nickel germanide Ni7Ge8 (P2/m) by r2SCAN -> hyperbolic spectral bandwidth Δ(ħω) 0.00 eV, mean imaginary part of the interband dielectric function from 800 to 2500 nm 39
SrPd2InGa2 (P-3m1) by r2SCAN -> hyperbolic spectral bandwidth Δ(ħω) 0.27 eV, mean imaginary part of the interband dielectric function from 800 to 2500 nm 26